First-principles data

| formula | symmetry | case | method | Debye temperature from elastic constants [K] |
|---|---|---|---|---|
| LaPt | P63/mmc | - | r²SCAN | 167.3 |
| Sc5TiRu8In2 | P2/m | - | PBEsol | 386.6 |
| CaGe2S3 | P-3m1 | - | PBEsol | 416.4 |
| ZrPd3Ge2Si2 | Pm | on the lattice of ZrCo3Ge2Si2 | r²SCAN | 327.2 |
| AlLiS2 | I-42d | - | r²SCAN | 420.9 |
| BrCsF2 | P63/mmc | - | BLYP | 91.94 |
| Ba2OPo | P4/nmm | - | r²SCAN | 170.8 |
| Au4CdHf | C2/m | fixed HfAu4Zn cell | r²SCAN | 215.7 |
| Cu5Pt | P2/m | - | HSE06 | 309.3 |
| N2PbSiZr4 | P2/m | - | r²SCAN | 374.0 |
| Cs4MgCdPb2 | C2/m | - | SOGGA | 95.54 |
| AsInS3Se | P1 | fixed InPS3Se cell | PBEsol | 186.2 |
| H2K2Te | C2/c | - | HSE06 | 154.8 |
| AgLiP2Sr2 | P-6m2 | - | PBEsol | 351.9 |
| B2FeW | Pnma | - | PET-OMat-S (machine-learned potential) | 620.9 |
| InNbZn2 | P4/mmm | fixed NbZn2Al cell | PBEsol | 446.1 |